Computed values

TaN in P6̄m2, #187, suspended (101̄0)-oriented film, 3.05 nm in thickness,, asymmetric slab of 24 atomic layers, Ta-terminated top surface, T = 300 K, transport along [0001], projected onto atomic spheres by DFT-r2SCAN → relative surface-state contribution to the ballistic conductance (states with over 75% weight within 5 Å of the surface) 75 %
TiSi₂ in Fddd, #70, suspended (001)-oriented film, 2.98 nm in thickness,, a < b < c setting, 14 atomic layers thick, ordered H adlayer of 5.1 atoms/nm² on the top surface, T = 300 K, transport along [11̄0], projected onto atomic spheres by DFT-r2SCAN → relative surface-state contribution to the ballistic conductance (states with over 75% weight within 5 Å of the surface) 4 %